First-principles data

HISS+SOC gives Zr3Au (P4/mmm) (remark: doubtful) an average Fermi velocity of 3.176 10⁵ m/s. AM05 predicts that a neutral Te vacancy in SnCr2Te4 (I41/amd) (28-atom cell, from the pure elements) (remark: doubtful: it includes the strain energy of another functional's geometry) has an E_f of 1.84 eV. PBEsol gives monoclinic Hf2Se3 (C2/c, #15) a ΔH_f of -1.25 eV/atom. r²SCAN gives monoclinic Pt4Mg5Ga (C2/m, #12) a ΔH_f of -0.75 eV/atom.